DFT results

Crystal  Symmetry  Functional  ΔH_mix relative to AgGaTe2 (P-4m2) and AgGaSe2 (P-4m2) [meV/atom]
Ag2Ga2TeSe3  Fmm2  r2SCAN  8.524